beta-silicon nitride, pair made of Ti incorporated on the Si sublattice and P incorporated on the Si sublattice, defect charge -2, electron spin 1/2, point symmetry ~C1; DD-PBE0 on HSE06 geometries; total spin population on the N atoms: 0.09 electrons; total spin population on the P atoms: 0.01 electrons; total spin population on the Si atoms: 0.05 electrons; total spin population on the Ti atoms: 0.84 electrons